formula & space group & system & functional & remark & energy of the overall reaction per atom removed [eV] \\
\hline
α-AlF$_{3}$(01-12) (CN = 5 site) & - & reaction Al* + 3 F* + CH3COOH(g) → Al vacancy + AlF2(CH3COO)(g) + HF(g) at a top Al atom (originally bonded to 5 F), 1.92 nm² supercell & rev-vdW-DF2//r2SCAN+rVV10 & r2SCAN+rVV10 missed its lab check on which materials etch & 4.35 \\
CaF$_{2}$ (111) & - & reaction Ca* + 2 F* + 2 Zn(C2H5)2(g) → Ca vacancy + Ca(C2H5)2(g) + 2 ZnF(C2H5)(g) at a top Ca atom (originally bonded to 7 F), 1.52 nm² supercell & rev-vdW-DF2//r2SCAN+rVV10 & r2SCAN+rVV10 missed its lab check on which materials etch & 9.09 \\
F-terminated m-HfO$_{2}$(-111) (18.3 F nm⁻²) & - & reaction Hf* + 4 F* + 4 Zn(C2H5)2(g) → Hf vacancy + Hf(C2H5)4(g) + 4 ZnF(C2H5)(g) at a top Hf atom (originally bonded to 6 F; already out on the surface, 6.3 Å from its lattice site), with surface reconstruction, 1.31 nm² surface cell & RPBE//r2SCAN+rVV10 & r2SCAN+rVV10 missed its lab check on which materials etch; the surface has many rebuilt forms, and lower ones may exist; the surface is metastable, as it has a lower form & 5.92 \\
HfF$_{4}$ (bulk) & C2/c & etch reaction HfF4(s) + 2 NH3(g) → HfF2(NH2)2(g) + 2 HF(g) & r2SCAN+rVV10 & - & 5.14 \\